Computed values

According to r2SCAN meta-GGA, CrB-type HfAl (Cmcm) has a ⟨ε_2^inter⟩ (800–2500 nm) of 22.
At the r2SCAN meta-GGA level, Y3Au4Zn2 (Amm2, no. 38) shows a ⟨ε_2^inter⟩ (800–2500 nm) of 36.
According to r2SCAN meta-GGA, Zr4MoAl3 (P4/mmm, no. 123) has a ⟨ε_2^inter⟩ (800–2500 nm) of 43.
According to r2SCAN meta-GGA, ScTa2Al4 (I4/mmm, no. 139) has a ⟨ε_2^inter⟩ (800–2500 nm) of 30.